Calculated properties

* MgZn6Se5Te2 (R3m), neutral Se vacancy (site 5 of 5), 42-atom cell: B1WC calculated widest gap near the Fermi level 1.184 eV, calculated gap between filled and empty levels 1.184 eV
* Sc3Hf2N4 (C2/m), (001) surface, 20.2 Å film: GGA-PBEsol surface energy 2.2 J/m²
* GaBAl6N4As4 (P1): vdW-DF-cx (remark: doubtful: it includes the strain energy of another functional's geometry) energy of mixing from GaAl3N2As2 and BAl3N2As2 in the Cm structure -1.912 meV/atom
* WScO<sub>4</sub> (Cmmm, no. 65): MS-PBEl (remark: doubtful: it includes the strain energy of another functional's geometry) formation energy -2.5 eV per atom
* NiCu<sub>3</sub>Te<sub>4</sub> (P-43m, no. 215), I atom occupying a Te lattice site, 1/16 substitution: AM05 density of states within about 0.4 eV of the Fermi level 0.692 states/eV per atom
* Zr<sub>3</sub>O (R-3c, no. 167), H atom occupying an O lattice site, 1/8 substitution: MACE-MPA-0 (machine-learned potential) substitution energy 5.3 eV
* Al<sub>3</sub>CuIr<sub>2</sub>Hf<sub>3</sub> (P31m, no. 157), In atom occupying an Ir lattice site, 1/6 substitution: HSE (remark: doubtful: it includes the strain energy of another functional's geometry) substitution energy 3.2 eV
* CoSeS (P213), (001) surface, 5.6 Å film: MACE-MPA-0 (machine-learned potential) surface energy 0.5 J/m²
* InLaGa (P-62m): SCAN density of states within about 0.4 eV of the Fermi level 0.530 states/eV per atom
* SnCdTlKTe<sub>4</sub> (010) surface (I222, no. 23), film thickness 8.4 Å: HISS calculated smallest direct gap 2.464 eV
* Pd<sub>7</sub>MgSb<sub>2</sub>As<sub>2</sub> (001) surface (C2/m, no. 12), film thickness 15.0 Å: GGA-PBEsol density of states within about 0.2 eV of the Fermi level 0.480 states/eV per atom
* Mo<sub>4</sub>V (0001) surface (R-3m, no. 166), film thickness 13.4 Å: r²SCAN work function 3.9 eV
* VW3C4 (Fmm2): GGA-PBEsol volume 10 Å³ per atom
* Ga<sub>2</sub>MoTa<sub>3</sub>C<sub>2</sub> (11-20) surface (P3m1, no. 156), film thickness 6.2 Å: HSE work function 3.8 eV
* YRuPdSi2 (I-4m2): r²SCAN density of states within about 0.4 eV of the Fermi level 0.418 states/eV per atom
* ZnHg<sub>2</sub>Te<sub>3</sub> (100) surface (I-4m2, no. 119), film thickness 6.7 Å: PET-MAD-S 1.6 (machine-learned potential) surface energy 0.3 J/m²